DFT results

When one C atom captured by the Ta monovacancy in TaSi2 (space group P6_222, no. 180) is calculated with RPBE on rescaled r2SCAN geometries (remark: not checked against measurements), the log₁₀(N_vac/N_host) for a trapped C fraction of 0.5 at T = 100 °C is -13.7, the log₁₀(N_vac/N_host) for a trapped C fraction of 0.5 at T = 400 °C is -8.0 and the log₁₀(N_vac/N_host) for a trapped C fraction of 0.5 at T = 800 °C is -5.4.
We ran DFT (r2SCAN) on C trapped at a vacancy of N in MoN (space group Pnma) (remark: not checked against measurements) and found that its log₁₀(N_vac/N_host) for a trapped C fraction of 0.5 at T = 100 °C is -60.0, its log₁₀(N_vac/N_host) for a trapped C fraction of 0.5 at T = 400 °C is -33.1 and its log₁₀(N_vac/N_host) for a trapped C fraction of 0.5 at T = 800 °C is -20.6.